{"formula": "Cs2SnAs2S6", "sg": "P-3m1", "xc": "HSE06", "calculated bandgap energy [eV]": 1.21}
{"formula": "strontium silver silicide SrAgSi2", "sg": "Cmcm", "xc": "r²SCAN", "calculated bandgap energy [eV]": 0.00}
{"formula": "Ca2Pt4Al3 intermetallic", "sg": "Cmce", "xc": "r²SCAN", "calculated bandgap energy [eV]": 0.00}
{"formula": "cesium rubidium scandium fluoride Cs2RbScF6", "sg": "Fm-3m", "xc": "HSE06", "calculated bandgap energy [eV]": 8.82}